Crystal & Space group & Case & Functional & Remark & Result \\
\hline
rhombohedral SnSc2N (11-20) surface & R-3m & thickness t = 8.2 Å & optB88-vdW & doubtful: it includes the strain energy of another functional's geometry & surface energy 1.5 J/m² \\
monoclinic Co8MoNb3 & Cm & - & DFT (LDA) & - & density of states within about 0.4 eV of the Fermi level 1.506 states/eV per atom \\